Computed values

Formula; Symmetry; System; Theory; Magnetization M [Bohr magnetons per atom]
Li3RhO4; I4/mmm, #139; -; GGA-PBEsol; 0.25
Fe7Sn; I4/mmm; -; GGA-PBEsol; 1.97
VNbO4; Cmm2, #35; two-up, one-down spin sequence; DFT-LDA; 0.09
Bi3RuSc2O9; P-3m1, #164; -; r²SCAN; 0.09
CuCo3; P-6m2; -; GGA-PBEsol; 1.16
Fe4IrNiGe2; P-4m2, #115; -; OFR2; 1.23
Nb2VSe4Te2; P3m1, #156; -; rev-vdW-DF2; 0.10
LaCoPtSi2; P4/nmm, #129; -; r2SCAN+rVV10; 0.13